Simulation summary

r2SCAN run on Nb₂WCo₉ (P4/mmm, no. 123), molybdenum substitutional on niobium, 1 of 8 replaced finished: length of lattice vector a = 3.585 angstrom, lattice parameter c = 10.74 angstrom, average bond length at the dopant site (12 nearest neighbors) = 2.515 angstrom, relative change in volume per atom = -0.351 %
LDA run on YGe₃ (Cmcm, no. 63) finished: density of states within about 0.2 eV of the Fermi energy = 0.316 states/eV per atom
LDA run on BaAu₂BiSb (P4/nmm, no. 129), (100) surface, slab thickness = 9.9 Å finished: WF = 3.8 eV
PBEsol run on Li₁₂As₂BiP (Imm2, no. 44) finished: heat of formation = -0.7 eV/atom
r2SCAN run on Hf₂ZrN (Pnna, no. 52), (110) surface, slab thickness = 9.4 Å finished: calculated band-gap energy = 0.0 eV
HSE06 run on Na2Ga2GeS6 (Fdd2), neutral Na interstitial, 44-atom cell finished: maximum atomic displacement in the host lattice = 1.432 angstrom
TASK run on Tl2MnCl2Br4 (I4/mmm), neutral Cl interstitial, 36-atom cell (remark: doubtful: the cell's symmetry or starting geometry may have kept it from a lower structure) finished: calculated occupied-unoccupied gap = 0.000 eV
SCAN run on Nb₃Al₂C (P4₁32, no. 213) (remark: doubtful: it includes the strain energy of another functional's geometry) finished: heat of formation = -0.5 eV/atom